Calculated properties

formula & space group & system & theory & remark & result \\
\hline
monoclinic hafnium oxide & P21/c & complex formed by substitutional calcium on the hafnium site and the fluorine interstitial (Ca_Hf–F_i) & HSE06 & Ca_Hf–F_i(-1) can rearrange into a lower defect; the host may rearrange around Ca_Hf–F_i(-1); Ca_Hf–F_i can rearrange into a lower defect & net spin magnetic moment ms at defect charge -1 0 μB \\
4H-SiC & P63mc & Sc on Si's site & HSE06 & - & net spin magnetic moment ms at defect charge 0 1 μB; net spin magnetic moment ms at defect charge -1 0 μB \\